trigonal K<sub>2</sub>SO<sub>3</sub> (potassium sulfite) in #164
functional: PBEsol+D3(BJ)
calculated widest gap in the density of states around E<sub>F</sub>: 4.883 eV
calculated HOMO-LUMO energy gap ΔE<sub>HL</sub>: 4.883 eV

rutile-type iridium oxide, neutral missing Ir atom (v<sub>Ir</sub>), 24-atom supercell
functional: DFT-r2SCAN
density of electronic states g(E) within roughly 0.4 eV on either side of the Fermi level: 0.534 states/eV per atom

In2Ga4PAs5 in P3m1, Ge substituting for In (next to 1 As and 3 P), 1 in 8
functional: DFT-r2SCAN
remark: doubtful
substitution energy: 1.3 eV

rhombohedral AgVF<sub>6</sub> in #148, neutral missing vanadium atom (Va<sub>V</sub>), 32-atom supercell
functional: DFT-PBEsol
remark: doubtful
net spin magnetisation per cell: 0.407 μ_B
largest on-site spin moment: 0.049 μ_B

trigonal Ba<sub>3</sub>MnNb<sub>2</sub>O<sub>9</sub> (barium manganese niobate) in #164, neutral missing O atom (v<sub>O</sub>) (next to 1 Mn and 1 Nb), 30-site supercell, all Δμ = 0 relative to the elemental phases
functional: vdW-DF2
remark: doubtful: it includes the strain energy of another functional's geometry
defect formation energy: 5.9 eV

tetragonal MoRh<sub>2</sub>Zn in #123
functional: PET-OMAD-S (machine-learned potential)
bulk modulus B<sub>0</sub>: 218 GPa

tetragonal LaRhGa in #129
functional: PET-MAD-S 1.6 (machine-learned potential)
elastic stiffness constant C<sub>44</sub>: 22.93 GPa
Voigt-Reuss-Hill Poisson ratio ν<sub>VRH</sub>: 0.266
longitudinal wave speed c<sub>L</sub> in a polycrystal: 3.381 km/s
polycrystalline transverse sound velocity: 1.909 km/s
Θ<sub>D</sub> (elastic): 223.0 K

monoclinic Sr<sub>6</sub>ZnIn in #12, neutral missing Sr atom (v<sub>Sr</sub>) (12-fold site), 32-site supercell, all Δμ = 0 relative to the elemental phases
functional: PET-OMat-S (machine-learned potential)
defect formation energy: 0.6 eV

Y2S2Se in Immm
functional: HSE06+SOC
calculated widest gap in the density of states around E<sub>F</sub>: 2.810 eV
calculated HOMO-LUMO energy gap ΔE<sub>HL</sub>: 2.810 eV

tetragonal La<sub>2</sub>Os<sub>4</sub>Ga<sub>3</sub>CuC<sub>2</sub> in #107
functional: DFT-HSE06
remark: doubtful: the cell and its end members may not have kept one structure
mixing enthalpy with respect to P4/mmm LaOs<sub>2</sub>Ga<sub>2</sub>C and P4/mmm LaOs<sub>2</sub>Cu<sub>2</sub>C: -66.56 meV/atom

orthorhombic Fe<sub>2</sub>IrZn in #65, neutral Ir on the Zn site (Ir<sub>Zn</sub>), 32-site supercell, all Δμ = 0 relative to the elemental phases
functional: DFT-PBEsol
defect formation energy: 0.1 eV

orthorhombic Ba<sub>2</sub>Si (dibarium silicide) in #62, (001) face, t<sub>film</sub> = 19.9 Å
functional: r²SCAN+D3(BJ)
surface energy σ: 0.5 J/m^2

monoclinic SnGe<sub>2</sub>SiSe<sub>8</sub> in #3
functional: LAK
remark: doubtful: it includes the strain energy of another functional's geometry
formation energy from the elements: -0.4 eV per atom

tetragonal Zr<sub>2</sub>TiAu in #123
functional: DFT-PBEsol
volume per atom: 19 Å3/atom

Sr3TiAl2O9 in P-3m1, neutral Sr vacancy (site 2 of 2), 45-atom cell, from the pure elements
functional: DFT-PBEsol
defect formation energy: 9.4 eV

MgHf2Zr in P4mm, In substituting for Mg, 1 in 9
functional: r²SCAN+SOC
density of electronic states g(E) within roughly 0.4 eV on either side of the Fermi level: 0.869 states/eV per atom

(001)-oriented cubic CdHfF<sub>6</sub> surface in #225, t<sub>film</sub> = 8.4 Å
functional: r²SCAN+D3(BJ)-ATM
surface energy σ: 0.4 J/m^2

rhombohedral Y<sub>2</sub>CI<sub>2</sub> in #166, Si substitutional on C (Si<sub>C</sub>), on 1 of 7 sublattice sites
functional: rVV10
substitution energy: -0.1 eV

y-yttrium disilicate, Ti substitutional on Y (Ti<sub>Y</sub>), on 1 of 8 sublattice sites
functional: r²SCAN+D3(BJ)-ATM
net spin magnetisation per cell: 1 μ_B
largest on-site spin moment: 0.782 μ_B

GdNbO4 in I41/a
functional: PET-OMat-S (machine-learned potential)
volume per atom: 13 Å3/atom

CdSnAsP in I212121
functional: DFT-r2SCAN
formation energy from the elements: -0.2 eV per atom

hexagonal LaNiP in #194, O substitutional on P (O<sub>P</sub>), on 1 of 12 sublattice sites
functional: DFT-r2SCAN
substitution energy: 0.1 eV

(110)-oriented orthorhombic Zr<sub>3</sub>TaSi<sub>2</sub> surface in #42, t<sub>film</sub> = 9.0 Å
functional: DFT-PBEsol
calculated bandgap: 0.0 eV

monoclinic FeTa<sub>2</sub>S<sub>6</sub> in #8
functional: r²SCAN+D3(BJ)
Voigt–Reuss–Hill shear modulus: 30.03 GPa
isotropic Young's modulus in the Voigt–Reuss–Hill (VRH) scheme: 75.68 GPa
Voigt-Reuss-Hill Poisson ratio ν<sub>VRH</sub>: 0.260

(110)-oriented monoclinic Pb<sub>3</sub>Se<sub>2</sub>Te surface in #10, t<sub>film</sub> = 7.6 Å
functional: mBEEF
ionization potential (IP): 5.2 eV

tetragonal ordered Rb<sub>0.5</sub>Li<sub>0.5</sub>Br in #129
functional: DFT-r2SCAN
formation energy from the elements: -2.0 eV per atom

hexagonal Ca<sub>2</sub>RhZn<sub>3</sub> in #194
functional: BEEF-vdW
density of electronic states g(E) within roughly 0.4 eV on either side of the Fermi level: 0.516 states/eV per atom

monoclinic Ti<sub>11</sub>Sb<sub>5</sub> in #5, neutral interstitial B atom (B<sub>i</sub>), Sb-rich case, periodic cell with 32 atoms
functional: PET-OMat-S (machine-learned potential)
defect formation energy: 1.4 eV

(010)-oriented monoclinic CeY<sub>3</sub>S<sub>6</sub> surface in #11, t<sub>film</sub> = 5.9 Å
functional: DFT-PBEsol
surface energy σ: 0.9 J/m^2

tetragonal Cs<sub>2</sub>MgMnCl<sub>6</sub> in #139
functional: GW (G₀W₀@r²SCAN)
calculated widest gap in the density of states around E<sub>F</sub>: 5.749 eV
calculated HOMO-LUMO energy gap ΔE<sub>HL</sub>: 5.749 eV

monoclinic Cs<sub>2</sub>BaCd<sub>2</sub>O<sub>4</sub> in #12
functional: DFT (LDA)
formation energy from the elements: -1.8 eV per atom

monoclinic LaYFe<sub>2</sub>CGe<sub>2</sub> in #8, neutral missing Ge atom (v<sub>Ge</sub>) (site 1 of 2), 28-atom supercell
functional: DFT-r2SCAN
remark: doubtful
average outward movement of the atoms coordinating the defect site: -0.135 Å
maximum host-atom displacement Δr<sub>max</sub>: 0.243 Å